Simulation summary

Formula & Symmetry & Case & Method & Remark & Result \\
\hline
monoclinic BaHg$_4$Sb$_2$ & C2/m & - & MACE-MPA-0 (machine-learned potential) & - & softest optical mode frequency at q = 0 (negative if unstable) 12.32 cm^-1 \\
Mg3Be3Se5Te & P3m1 & - & PBEsol & - & softest optical mode frequency at q = 0 (negative if unstable) 26.87 cm^-1; mean clamped-ion dielectric constant 5.681; n$_∞$ (orientational average) 2.384; double refraction (n$_e$ − n$_o$) -0.023 \\
K2HgTiSe4 & I-42m & - & MACE-MPA-0+D3(BJ) (machine-learned potential) & - & softest optical mode frequency at q = 0 (negative if unstable) 33.48 cm^-1 \\
Sn2Si2SbPAs2 & C2 & - & PET-OMAD-S (machine-learned potential) & - & softest optical mode frequency at q = 0 (negative if unstable) 35.86 cm^-1 \\
LiLuCl4 & I41/a & - & PET-MAD-S 1.6 (machine-learned potential) & - & softest optical mode frequency at q = 0 (negative if unstable) 81.70 cm^-1 \\
tetragonal Mn$_2$SnSe$_4$ & I$\bar{4}$2m & - & PBEsol & - & softest optical mode frequency at q = 0 (negative if unstable) 44.01 cm^-1 \\
Al$_{4}$As$_{4}$GaInSb$_{2}$ & C2/m & - & PET-OMat-S (machine-learned potential) & - & softest optical mode frequency at q = 0 (negative if unstable) -50.33 cm^-1 \\
orthorhombic Pd$_5$Bi & Cmme & - & r2SCAN & - & softest optical mode frequency at q = 0 (negative if unstable) 43.66 cm^-1 \\
monoclinic Ag$_2$BiPO$_6$ & C2/m & - & PET-MAD-S 1.6 (machine-learned potential) & - & softest optical mode frequency at q = 0 (negative if unstable) -32.45 cm^-1 \\
tetragonal Cs$_2$InBr$_5$ & P4/mmm & - & LDA & - & softest optical mode frequency at q = 0 (negative if unstable) 33.38 cm^-1 \\
monoclinic WCuRu$_3$ & Cm & - & PET-OMat-S (machine-learned potential) & - & softest optical mode frequency at q = 0 (negative if unstable) 125.4 cm^-1 \\
monoclinic NaBiHf$_2$O$_6$ & C2/m & - & PBEsol & - & softest optical mode frequency at q = 0 (negative if unstable) 12.98 cm^-1; mean clamped-ion dielectric constant 4.061; n$_∞$ (orientational average) 2.015 \\
KNaTa2O6 & Amm2 & +1.5% biaxial strain in the (001) plane & PBEsol & - & softest optical mode frequency at q = 0 (negative if unstable) -124.1 cm^-1; mean clamped-ion dielectric constant 5.463; n$_∞$ (orientational average) 2.337 \\
trigonal SrCu$_2$PbSb$_2$ & P$\bar{3}$m1 & - & PBEsol & - & softest optical mode frequency at q = 0 (negative if unstable) 48.20 cm^-1 \\
trigonal BaFeRhO$_6$ & P312 & - & r2SCAN & doubtful & softest optical mode frequency at q = 0 (negative if unstable) 89.55 cm^-1 \\
tetragonal TaPd$_2$Au & I4/mmm & - & LDA & - & softest optical mode frequency at q = 0 (negative if unstable) 120.8 cm^-1 \\